Computed values

Q: What does ωB97M-V//r²SCAN+rVV10 with a CCSD(T) cluster correction give for the reaction N-H* + SiH2Cl2 → N-SiH2Cl* + HCl (first ligand exchange) on Si(100)-(2×1), with one NH2 and one H on each dimer, and every NH2 on the same side of the row (1.18 nm² cell) (remark: r2SCAN+rVV10 missed its lab check on barriers; a barrierless path may exist; a lower path may exist; the saddle covers only part of the step)?
A: The forward reaction barrier from the adsorbed state is 0.26 eV.

Task: estimate the HSE06-D3(BJ)//r²SCAN+rVV10 result for the reaction O-H* + O-TiCl3* → (O)2TiCl2* + HCl (later ligand exchange; following O-H* + TiCl4 → O-TiCl3* + HCl; the grafted Ti is bonded to two O and one OH of the surface) on OH-terminated amorphous Ta₂O₅ (4.7 OH/nm²) (1.27 nm² slab cell) (remark: r2SCAN+rVV10 missed its lab check on barriers; may be largely strain; one patch of a glass that a learned potential made).
Answer: forward reaction barrier, Ea,fwd 0.76 eV and energy barrier of the reverse surface reaction, from adsorbed products 0.43 eV

Q: What does rev-vdW-DF2//r²SCAN+rVV10 give for the reaction H* + H* → H2(g) (recombinative desorption) at two bonded surface atoms (B-H and N-H) on otherwise clean (101̄0)-oriented GaN surface (1.32 nm² slab cell) (remark: r2SCAN+rVV10 missed its lab check on barriers)?
A: The forward reaction barrier, Ea,fwd is 1.98 eV and the energy barrier of the reverse surface reaction, from adsorbed products is 1.39 eV.

Q: What does rev-vdW-DF2//r²SCAN+rVV10 give for the reaction SiH2Cl2(g) → SiH2Cl* + Cl* (dissociative adsorption; SiH2Cl goes to the Ge atom and Cl to the Sn atom) at neighbouring atoms of two dimers in one row (bare Ge and bare Sn) on otherwise H-covered Ge(001)-2×1 (2.56 nm² cell) (remark: r2SCAN+rVV10 missed its lab check on barriers)?
A: The forward reaction barrier from the adsorbed state is 0.56 eV, the saddle-point energy relative to the separated reactants is 0.12 eV, the Ea,rev is 1.40 eV and the energetic span of the reaction path (largest rise from any state to a later one) is 0.56 eV.